Simulation summary

Q: What does r2SCAN+rVV10 with HSE06 band edges + a hydrogenic model with r2SCAN's band mass give for a tantalum-for-molybdenum substitution in molybdenite (molybdenum(IV) sulfide) [P63/mmc, no. 194] (remark: spin-orbit coupling matters here, and is left out; less sure for a partly filled d or f shell; this method missed its lab check)?
A: The transition level above valence band (0/-1) is 0.09 eV and the transition level below conduction band (0/-1) is 1.39 eV.

Task: estimate the HSE06-D3(BJ)//r2SCAN+rVV10 result for the reaction O-H* + Mo(cht)(CO)3 → O-Mo(CO)3(cht·H)* (Mo(cht)(CO)3 = tricarbonyl(cycloheptatriene)molybdenum) on non-crystalline SiO2 with 4.1 surface OH groups per square nanometer (1.45 nm² supercell) (remark: not checked against measurements; one patch of a glass that a learned potential made; the slab has a lower form).
Answer: reaction energy (from the separated reactants to the adsorbed products) -1.15 eV

Task: estimate the ωB97M-V/SMD//B3LYP-D4 result for the aqueous cleavage of the Ge-H bond of GeH(GeH3)2-H (a cluster model of germanium) by acid hydrolysis with H3O⁺ (adduct-free direct pathway, 1 M etchant, 3 added explicit waters) (remark: this method missed its lab check; ωB97M-V's barriers for Ge and SiGe are far above those from measured etch rates).
Answer: Gibbs energy barrier at 25 °C (largest rise from the reactants or any minimum reached first) 140.5 kJ/mol, log10 of the Eyring rate per bond in s⁻¹ (25 °C, 1 mol/L of etchant) -11.8 and log10 of the second-order Eyring rate constant per bond in L mol⁻¹ s⁻¹ (25 °C, dilute limit) -11.8

Q: What does ωB97M-V//ωB97X-D3(BJ) give for the gas-phase dissociative electron attachment e⁻ + Ru(EtCp)(dmpd) → Ru(dmpd) + EtCp⁻ (dmpd: 2,4-dimethylpentadienyl) (remark: not checked against measurements)?
A: The thermochemical threshold energy at 0 K is 3.72 eV.